Computed values

## ZrMoN₂ in Pmma
optB88-vdW results
remark: doubtful: it includes the strain energy of another functional's geometry
ΔE relative to the P-3m1 ordered structure (25% unlike pairs): -65.33 meV/atom

## TaNbN2 in P-3m1, P-3m1 order with 12% unlike pairs
PET-MAD-S 1.6 (machine-learned potential) results
ΔE relative to the P-3m1 ordered structure (25% unlike pairs): 2.304 meV/atom